DFT results

| compound | space group | case | theory | calculated E$_{gap}$ [eV] |
|---|---|---|---|---|
| Sr2Mo0.25Fe0.75O4 | Immm | random alloy | HSE06 | 0.62 |